amorphous indium zinc oxide with an atomic In:Zn ratio of 2:1, In atom (bonded to 5 O at 2.10 to 2.18 Å), defect-free, melt-quenched sample 4 by LAK on r2SCAN geometries (remark: such values missed their lab check, which had only other elements; a learned potential made the glass) -> ¹¹⁵In NQCC (C_Q) -139 MHz
amorphous In-Zn oxide (In:Zn = 5:1), In atom (with a share of the trapped electrons; neighbours O at 2.09, 2.10, 2.12 and 2.22 Å; nearest metal In at 2.90 Å; 1.9 Å from the defect) at an O vacancy (charge 0; the missing O was bonded to 4 In; nearest metals In at 1.9 Å, In at 1.9 Å, In at 2.3 Å, In at 2.4 Å and In at 3.8 Å) by r²SCAN (remark: such values missed their lab check, which had only other elements; a learned potential made the glass; it may ionize in a larger cell) -> ¹¹⁵In NQCC (C_Q) -79 MHz, EFG tensor asymmetry 0.81
amorphous indium gallium oxide with an atomic In:Ga ratio of 2:1, In atom (bonded to 5 O at 2.03 to 2.22 Å), defect-free, melt-quenched sample 6 by r2SCAN with semicore states (remark: such values missed their lab check, which had only other elements; a learned potential made the glass) -> ¹¹⁵In NQCC (C_Q) -220 MHz
amorphous In-Ga-Zn oxide (In:Ga:Zn = 3:2:1), In atom (bonded to 6 O at 2.11 to 2.53 Å), defect-free, quenched sample 4 by LAK on r2SCAN geometries (remark: such values missed their lab check, which had only other elements; a learned potential made the glass) -> ¹¹⁵In NQCC (C_Q) 188 MHz